| Compound | System | Theory | Remark | Result |
|---|---|---|---|---|
| a-In–Ga–Zn–O with cation ratio In:Ga:Zn = 3:1:1 | O atom (bonded to 3 In; 3.65 Å from the defect) at an O vacancy (charge +2; the missing O was bonded to 2 In, 1 Ga and 1 Zn; nearest metals Zn at 2.3 Å, In at 2.5 Å, In at 2.7 Å, Ga at 2.9 Å and In at 3.1 Å) | r²SCAN | not checked against measurements; a learned potential made the glass; without the cell's charged background, about 0.2 eV higher per unit of positive charge; with the core hole its sign may differ | initial-state O 1s binding-energy shift (relative to its element's mean in the defect-free film) -0.17 eV; initial-state O 1s binding-energy shift (relative to the same atom without the defect) -0.04 eV |
| amorphous In-Ga-Zn oxide (In:Ga:Zn = 3:2:1) | Ga atom (bonded to 5 O; 2.73 Å from the defect) at interstitial H (charge -1; as a hydroxyl; nearest metals Zn at 2.4 Å, Zn at 2.6 Å, Ga at 2.7 Å, In at 2.7 Å and In at 3.0 Å) | LAK on r²SCAN geometries | such values missed their lab check; a learned potential made the glass; metals trap two of the electrons, and in HSE06 such forms are almost never as stable as charge +1; includes a lasting rearrangement of the glass | quadrupole coupling C_Q of ⁷¹Ga 8.8 MHz |
| α-quartz SiO₂(101̄0) with 7.6 vicinal silanols per nm² and adsorbed PH₃ | coverage 0.76 per nm², intact | HSE06-D3//r²SCAN+rVV10 | the same calculation in r2SCAN+rVV10 missed its lab check | adsorption energy (negative if bound) -0.37 eV |
| a-GaZnO (Ga:Zn = 2:1) | Ga atom (bonded to 4 O; 3.61 Å from the defect) at an O vacancy holding one H (charge -1; as H on metal; the missing O was bonded to 2 Ga and 2 Zn; nearest metals Ga at 1.8 Å, Zn at 2.1 Å, Zn at 2.1 Å, Ga at 2.4 Å and Ga at 3.3 Å) | r²SCAN | such values missed their lab check; a learned potential made the glass; metals trap two of the electrons; includes a lasting rearrangement of the glass | quadrupole coupling C_Q of ⁷¹Ga 22.6 MHz; field-gradient asymmetry η 0.12 |
| the reaction WOF4* + H* → WOF3* + HF* on Si-terminated tetragonal WSi2(112) precovered with 7.2 H per nm² | 1.24 nm² cell | harmonic transition-state theory on optB88-vdW//rev-vdW-DF2 | the same calculation in rev-vdW-DF2 missed its lab check on clean surfaces' barriers; the layer rearranges into a higher form than its reference, and a lower one may exist; may be too fast, as any rise to the separated fragments isn't counted | log10 of the forward rate constant in s⁻¹ (200 °C, per site at unit coverages) -2.0; log10 of the forward rate constant in s⁻¹ (300 °C, per site at unit coverages) 0.7; log10 of the forward rate constant in s⁻¹ (400 °C, per site at unit coverages) 2.6 |
| gaseous SnH2(OH)2 | name: dihydridodihydroxotin | binary-encounter-Bethe (BEB) theory on G0W0 levels//ωB97X-D3(BJ) | not checked against measurements | total electron-impact ionization cross section at 12 eV 0.0764 Å²; total electron-impact ionization cross section at 15 eV 0.959 Å²; total electron-impact ionization cross section at 20 eV 2.84 Å²; total electron-impact ionization cross section at 30 eV 5.54 Å²; total electron-impact ionization cross section at 50 eV 7.84 Å²; total electron-impact ionization cross section at 70 eV 8.43 Å² |
| single Cl atom interacting with a perfect free-standing graphene monolayer | - | rev-vdW-DF2 on r²SCAN+rVV10 geometries | r2SCAN+rVV10 missed the one such barrier measured; bonds of the sheet break open; partly strain, at r2SCAN+rVV10's lattice constant | energy relative to the free atom (at the transition state for passing through) 11.97 eV; energy relative to ½ Cl2 (at the transition state for passing through) 13.38 eV |
| the reaction Hf(NH2)Cp2* → HfCp2(NH)* + H* on Hf/N-terminated HfN(100) | - | harmonic transition-state theory on r²SCAN+rVV10//rev-vdW-DF2 | the same calculation in rev-vdW-DF2 missed its lab check on barriers | log10 of the forward rate constant in s⁻¹ (200 °C) 2.4; log10 of the forward rate constant in s⁻¹ (300 °C) 4.3; log10 of the forward rate constant in s⁻¹ (400 °C) 5.6 |